Formula, System, Functional, Result
[SbF6]⁻(aq), "octahedral, singlet", B3LYP-D4/C-PCM with no outer waters, length of the Sb–F bond 1.932 Å
[SbF(OH)3]⁻(aq), "seesaw, singlet", B3LYP-D4/C-PCM with no outer waters, length of the Sb–F bond 2.207 Å; length of the shortest Sb–OH bond 2.041 Å; longest Sb–OH bond length 2.099 Å